Simulation summary

Within HSE06+D3, TeSe2 (C2) (under uniaxial strain of -3% in the [010] direction) (remark: doubtful: the cell may not be fully relaxed) is found to have an a of 8.100 Å, a c of 5.229 Å, a mass density of 5.277 g/cc, an avg. NN distance rNN of 2.447 Å, a minimum first-shell distance around Se of 2.383 Å and a mean transverse strain ε_trans of 0.687 %.